Calculated properties

## HfO2 (−111) (baddeleyite structure) with a Sb (0001) overlayer
r2SCAN+rVV10 results
equilibrium interfacial distance d0: 2.04 Å